Computed values

barium magnesium phosphide BaMg<sub>2</sub>P<sub>2</sub> (P-3m1); MACE-MPA-0 (machine-learned potential); B<sub>0</sub>: 59 GPa
ordered W<sub>0.5</sub>Mo<sub>0.5</sub>SSe (P-6m2); PBE+D3(BJ); directionally averaged hole effective mass (harmonic mean): 0.753 m₀; G<sub>VRH</sub>: 46.13 GPa; aggregate Young's modulus Y (VRH): 110.5 GPa; elastic stiffness constant C<sub>11</sub>: 218.3 GPa; elastic stiffness constant C<sub>12</sub>: 45.47 GPa
Pb2SSe (Amm2); DFT-LDA; cell volume per atom: 26 Å^3/atom
AlB<sub>5</sub>As<sub>6</sub> (Amm2); MACE-MPA-0 (machine-learned potential) (remark: doubtful: it includes the strain energy of another functional's geometry); E<sub>form</sub>: 0.5 eV per atom
ordered BeTe<sub>0.5</sub>S<sub>0.5</sub> (P-4m2); AM05; elastic stiffness constant C<sub>13</sub>: 52.30 GPa; elastic stiffness constant C<sub>33</sub>: 124.1 GPa; elastic stiffness constant C<sub>44</sub>: 62.83 GPa
rhombohedral TaBiBa<sub>2</sub>O<sub>6</sub>; GGA-PBE (remark: doubtful); directionally averaged hole effective mass (harmonic mean): 0.420 m₀
ScAgI4 (P2/m); DFT-LDA; lowest ω<sub>opt</sub>(Γ) (< 0 if imaginary): 26.47 cm^-1
Ge3PbC4 (P3m1); GGA-PBEsol; calculated E<sub>gap</sub>: 0.0 eV